Calculated properties

Within r²SCAN, orthorhombic RhZrSi (Pnma) is found to have an intraband plasma frequency Ω_p of 3.1 eV, a Fermi velocity v_F (rms) of 0.31 ×10⁶ m/s, a total density of states at E_F (spin up + spin down) of 0.58 per eV per atom, an EPC constant λ of 0.58, a λ_tr of 0.61 and a phonon energy ħω where cumulative λ_tr(ω) reaches λ_tr/2 of 17 meV.
tetragonal HfGeSe (P4/nmm) was studied in r²SCAN, where its intraband plasma frequency Ω_p equals 2.7 eV, its Fermi velocity v_F (rms) equals 0.72 ×10⁶ m/s, its ω_log equals 19 meV, its Allen–Dynes root-mean-square phonon frequency ω_2 equals 21 meV, its electron-phonon coupling constant λ times mean square phonon energy equals 49 meV² and its λ-weighted median phonon energy equals 20 meV.
hexagonal NbS (P-6m2) was studied in r²SCAN, where its intraband plasma frequency Ω_p equals 6.1 eV, its Fermi velocity v_F (rms) equals 0.59 ×10⁶ m/s, its ω_log equals 24 meV, its Allen–Dynes root-mean-square phonon frequency ω_2 equals 28 meV, its electron-phonon coupling constant λ times mean square phonon energy equals 480 meV² and its λ-weighted median phonon energy equals 21 meV.
Within r²SCAN, rhombohedral PdNi6Ca3B2 (R-3m) is found to have an intraband plasma frequency Ω_p of 2.6 eV, a Fermi velocity v_F (rms) of 0.41 ×10⁶ m/s, a total density of states at E_F (spin up + spin down) of 0.21 per eV per atom, an EPC constant λ of 0.12, a λ_tr of 0.12 and a phonon energy ħω where cumulative λ_tr(ω) reaches λ_tr/2 of 22 meV.
MgCu2 (Fd-3m) was studied in r²SCAN, where its intraband plasma frequency Ω_p equals 7.7 eV, its Fermi velocity v_F (rms) equals 0.93 ×10⁶ m/s, its total density of states at E_F (spin up + spin down) equals 0.37 per eV per atom, its EPC constant λ equals 0.25, its λ_tr equals 0.24 and its phonon energy ħω where cumulative λ_tr(ω) reaches λ_tr/2 equals 18 meV.
Within r²SCAN, FeB-type HfSi (Pnma) is found to have an intraband plasma frequency Ω_p of 2.9 eV, a Fermi velocity v_F (rms) of 0.56 ×10⁶ m/s, a total density of states at E_F (spin up + spin down) of 0.18 per eV per atom, an EPC constant λ of 0.14, a λ_tr of 0.14 and a phonon energy ħω where cumulative λ_tr(ω) reaches λ_tr/2 of 17 meV.
Within PBEsol, tetragonal In3Rh4Mn (P4/mmm) is found to have a majority-spin plasma energy of 2.9 eV, a Fermi-level DOS of majority-spin electrons of 0.11 per eV per atom, an e–ph coupling parameter λ_maj of majority-spin electrons of 0.091, a majority-spin transport electron-phonon coupling constant of 0.093, a plasma frequency of the minority-spin carriers of 2.4 eV and a minority-spin density of states at the Fermi level of 0.10 per eV per atom.
Within PBEsol+SOC, MoPt (Pmma) is found to have an intraband plasma frequency Ω_p of 4.9 eV, a Fermi velocity v_F (rms) of 0.39 ×10⁶ m/s, an ω_log of 20 meV, an Allen–Dynes root-mean-square phonon frequency ω_2 of 21 meV, an electron-phonon coupling constant λ times mean square phonon energy of 220 meV² and a λ-weighted median phonon energy of 20 meV.
Y2Ir2Cu (Immm) was studied in PBEsol+SOC, where its intraband plasma frequency Ω_p equals 3.5 eV, its Fermi velocity v_F (rms) equals 0.35 ×10⁶ m/s, its ω_log equals 12 meV, its Allen–Dynes root-mean-square phonon frequency ω_2 equals 13 meV, its electron-phonon coupling constant λ times mean square phonon energy equals 93 meV² and its λ-weighted median phonon energy equals 12 meV.
Within r²SCAN, Cu3Al (Pmmn) is found to have an intraband plasma frequency Ω_p of 8.2 eV, a Fermi velocity v_F (rms) of 1.01 ×10⁶ m/s, a total density of states at E_F (spin up + spin down) of 0.31 per eV per atom, an EPC constant λ of 0.28, a λ_tr of 0.27 and a phonon energy ħω where cumulative λ_tr(ω) reaches λ_tr/2 of 18 meV.
Within r²SCAN, tetragonal Zr4HfC5 (I4/mmm) is found to have an intraband plasma frequency Ω_p of 3.2 eV, a Fermi velocity v_F (rms) of 0.62 ×10⁶ m/s, a total density of states at E_F (spin up + spin down) of 0.13 per eV per atom, an EPC constant λ of 0.20, a λ_tr of 0.22 and a phonon energy ħω where cumulative λ_tr(ω) reaches λ_tr/2 of 55 meV.
tetragonal HfTe4 (P4/mcc) was studied in PBEsol+SOC, where its intraband plasma frequency Ω_p equals 2.3 eV, its Fermi velocity v_F (rms) equals 0.46 ×10⁶ m/s, its total density of states at E_F (spin up + spin down) equals 0.28 per eV per atom, its EPC constant λ equals 0.26, its λ_tr equals 0.29 and its phonon energy ħω where cumulative λ_tr(ω) reaches λ_tr/2 equals 12 meV.
Heusler InTiCu2 was studied in r²SCAN, where its intraband plasma frequency Ω_p equals 4.5 eV, its Fermi velocity v_F (rms) equals 0.50 ×10⁶ m/s, its total density of states at E_F (spin up + spin down) equals 0.46 per eV per atom, its EPC constant λ equals 0.28, its λ_tr equals 0.32 and its phonon energy ħω where cumulative λ_tr(ω) reaches λ_tr/2 equals 14 meV.
inverse Heusler AlCoFe2 was studied in PBEsol, where its majority-spin plasma energy equals 3.1 eV, its Fermi-level DOS of majority-spin electrons equals 0.19 per eV per atom, its e–ph coupling parameter λ_maj of majority-spin electrons equals 0.13, its majority-spin transport electron-phonon coupling constant equals 0.13, its plasma frequency of the minority-spin carriers equals 2.1 eV and its minority-spin density of states at the Fermi level equals 0.49 per eV per atom.
hexagonal NiMnP (P-62m) was studied in PBEsol, where its plasma energy of the carriers of each spin equals 1.1 eV, its per-spin electronic density of states D(E_F) equals 0.088 per eV per atom, its electron-phonon coupling strength for carriers of either spin equals 0.10 and its transport e-ph coupling strength for each spin direction equals 0.11.
PrAuIn (P-62m) was studied in r²SCAN, where its intraband plasma frequency Ω_p equals 3.1 eV, its Fermi velocity v_F (rms) equals 0.43 ×10⁶ m/s, its total density of states at E_F (spin up + spin down) equals 0.49 per eV per atom, its EPC constant λ equals 0.36, its λ_tr equals 0.42 and its phonon energy ħω where cumulative λ_tr(ω) reaches λ_tr/2 equals 8.8 meV.
Within r²SCAN, Zr6CuBi2 (P-62m) is found to have an intraband plasma frequency Ω_p of 2.8 eV, a Fermi velocity v_F (rms) of 0.30 ×10⁶ m/s, an ω_log of 15 meV, an Allen–Dynes root-mean-square phonon frequency ω_2 of 17 meV, an electron-phonon coupling constant λ times mean square phonon energy of 110 meV² and a λ-weighted median phonon energy of 17 meV.
Within r²SCAN, tetragonal Al2Ga2Ca (I4/mmm) is found to have an intraband plasma frequency Ω_p of 4.7 eV, a Fermi velocity v_F (rms) of 0.73 ×10⁶ m/s, a total density of states at E_F (spin up + spin down) of 0.31 per eV per atom, an EPC constant λ of 0.50, a λ_tr of 0.51 and a phonon energy ħω where cumulative λ_tr(ω) reaches λ_tr/2 of 13 meV.
ZrW2 (Fd-3m) was studied in PBEsol+SOC, where its intraband plasma frequency Ω_p equals 4.6 eV, its Fermi velocity v_F (rms) equals 0.56 ×10⁶ m/s, its total density of states at E_F (spin up + spin down) equals 0.47 per eV per atom, its EPC constant λ equals 0.22, its λ_tr equals 0.22 and its phonon energy ħω where cumulative λ_tr(ω) reaches λ_tr/2 equals 18 meV.
hexagonal Zn5Nd (P6/mmm) was studied in r²SCAN, where its intraband plasma frequency Ω_p equals 4.6 eV, its Fermi velocity v_F (rms) equals 0.66 ×10⁶ m/s, its ω_log equals 11 meV, its Allen–Dynes root-mean-square phonon frequency ω_2 equals 13 meV, its electron-phonon coupling constant λ times mean square phonon energy equals 86 meV² and its λ-weighted median phonon energy equals 11 meV.
Within r²SCAN, tetragonal Cu6Ca2P5 (I4/mmm) is found to have an intraband plasma frequency Ω_p of 3.1 eV, a Fermi velocity v_F (rms) of 0.55 ×10⁶ m/s, a total density of states at E_F (spin up + spin down) of 0.17 per eV per atom, an EPC constant λ of 0.50, a λ_tr of 0.41 and a phonon energy ħω where cumulative λ_tr(ω) reaches λ_tr/2 of 9.3 meV.
tetragonal InSc8S4 (I4/m) was studied in r²SCAN, where its plasma energy ħω_p along a equals 1.6 eV and its ħω_p,c equals 2.6 eV.
Within r²SCAN, alpha-Rh2As is found to have an intraband plasma frequency Ω_p of 6.3 eV, a Fermi velocity v_F (rms) of 0.83 ×10⁶ m/s, a total density of states at E_F (spin up + spin down) of 0.34 per eV per atom, an EPC constant λ of 0.16, a λ_tr of 0.16 and a phonon energy ħω where cumulative λ_tr(ω) reaches λ_tr/2 of 17 meV.
Within PBEsol+SOC, hexagonal Nb3SnS6 (P6322) is found to have an intraband plasma frequency Ω_p of 2.3 eV, a Fermi velocity v_F (rms) of 0.37 ×10⁶ m/s, an ω_log of 22 meV, an Allen–Dynes root-mean-square phonon frequency ω_2 of 27 meV, an electron-phonon coupling constant λ times mean square phonon energy of 200 meV² and a λ-weighted median phonon energy of 22 meV.
trigonal In3Pt2 (P-3m1) was studied in PBEsol+SOC, where its intraband plasma frequency Ω_p equals 5.0 eV, its Fermi velocity v_F (rms) equals 0.97 ×10⁶ m/s, its total density of states at E_F (spin up + spin down) equals 0.20 per eV per atom, its EPC constant λ equals 0.21, its λ_tr equals 0.22 and its phonon energy ħω where cumulative λ_tr(ω) reaches λ_tr/2 equals 9.1 meV.
hexagonal Ni4ErB (P6/mmm) was studied in r²SCAN, where its intraband plasma frequency Ω_p equals 3.7 eV, its Fermi velocity v_F (rms) equals 0.42 ×10⁶ m/s, its total density of states at E_F (spin up + spin down) equals 0.36 per eV per atom, its EPC constant λ equals 0.24, its λ_tr equals 0.23 and its phonon energy ħω where cumulative λ_tr(ω) reaches λ_tr/2 equals 16 meV.
Within r²SCAN, orthorhombic Ag2La (Imma) is found to have an intraband plasma frequency Ω_p of 3.9 eV, a Fermi velocity v_F (rms) of 0.42 ×10⁶ m/s, a total density of states at E_F (spin up + spin down) of 0.81 per eV per atom, an EPC constant λ of 0.57, a λ_tr of 0.59 and a phonon energy ħω where cumulative λ_tr(ω) reaches λ_tr/2 of 7.9 meV.
tetragonal Al3CuLa (I4mm) was studied in r²SCAN, where its intraband plasma frequency Ω_p equals 4.3 eV, its Fermi velocity v_F (rms) equals 0.71 ×10⁶ m/s, its ω_log equals 19 meV, its Allen–Dynes root-mean-square phonon frequency ω_2 equals 24 meV, its electron-phonon coupling constant λ times mean square phonon energy equals 130 meV² and its λ-weighted median phonon energy equals 17 meV.
Tm2Au2Sn (P42/mnm) was studied in r²SCAN, where its plasma energy ħω_p along a equals 2.8 eV and its ħω_p,c equals 4.1 eV.
Within r²SCAN, tetragonal Ni2ThB2C (I4/mmm) is found to have an intraband plasma frequency Ω_p of 5.3 eV, a Fermi velocity v_F (rms) of 0.48 ×10⁶ m/s, a total density of states at E_F (spin up + spin down) of 0.54 per eV per atom, an EPC constant λ of 0.78, a λ_tr of 0.83 and a phonon energy ħω where cumulative λ_tr(ω) reaches λ_tr/2 of 19 meV.
orthorhombic AlPd2Sr2 (Fdd2) was studied in r²SCAN, where its intraband plasma frequency Ω_p equals 2.4 eV, its Fermi velocity v_F (rms) equals 0.30 ×10⁶ m/s, its total density of states at E_F (spin up + spin down) equals 0.63 per eV per atom, its EPC constant λ equals 0.43, its λ_tr equals 0.44 and its phonon energy ħω where cumulative λ_tr(ω) reaches λ_tr/2 equals 11 meV.
NiRu3Al4 (Pmmm) was studied in r²SCAN, where its intraband plasma frequency Ω_p equals 5.4 eV, its Fermi velocity v_F (rms) equals 0.53 ×10⁶ m/s, its ω_log equals 23 meV, its Allen–Dynes root-mean-square phonon frequency ω_2 equals 27 meV, its electron-phonon coupling constant λ times mean square phonon energy equals 170 meV² and its λ-weighted median phonon energy equals 22 meV.